Task: estimate the PBEsol result for GaInMgO6Zn2 (Pm, no. 6).
Answer: mean distance from In to its 5 nearest neighbours 2.136 Å and mean distance from Ga to its 5 nearest neighbours 1.996 Å